First-principles data

amorphous InGaZnO₄, O atom (bonded to 2 In and 1 Ga; to 2 In and 2 Ga without the defect; 3.30 Å from the defect) at an O vacancy holding two H (charge 0; as two H on metals; the missing O was bonded to 1 Ga and 3 Zn; nearest metals Zn at 1.7 Å, Zn at 1.9 Å, Zn at 2.5 Å, Ga at 3.1 Å and In at 3.4 Å)
functional: LAK on r2SCAN geometries
remark: such values missed their lab check; a learned potential made the glass
¹⁷O quadrupole coupling constant (C_Q): 4.22 MHz